| Compound | Symmetry | System | Functional | Result |
|---|---|---|---|---|
| CSn7 | Pm, No. 6 | - | GGA-PBEsol | formation energy 0.39 eV per atom |
| Pb7SSe5Te | R3m, No. 160 | +3% [0001] uniaxial strain | r²SCAN | computed band gap 0.49 eV |
| C7H4Cl2O | P21, No. 4 | +3% (001) biaxial strain, out-of-plane dimension fixed | r2SCAN+D4 | mean electron effective mass 4.11 electron masses |
| AgBa2LiP2 | P-6m2, No. 187 | - | LC-ωPBE | computed smallest direct gap 5.659 eV |